First-principles data

crystal  symmetry  system  functional  remark  aluminum-27 nuclear quadrupole coupling eQV_zz/h [MHz]  atomic spin population (Voronoi partitioning) [electrons]
wurtzite aluminum nitride  P6₃mc  defect pair of O replacing N and O replacing N, charge -1, spin 1/2, about C1 symmetry, nucleus: Al with 3 N at 1.94 to 1.98 Å and 1 Al at 2.54 Å, 3.0 Å from the atom with the most spin  DD-PBE0 on HSE06 geometries  this charge is never the stable one  -9.30  0.162